r²SCAN+rVV10 gives Cs3As2Cl9 (P-3m1) a mean on site force constant (Cs) of 26 N/m, a mean on site force constant (As) of 143 N/m and a mean on site force constant (Cl) of 53 N/m.

DFT (r2SCAN) gives Na2RuO3 (C2/c) a mean on site force constant (Na) of 82 N/m, a mean on site force constant (Ru) of 455 N/m and a mean on site force constant (O) of 186 N/m.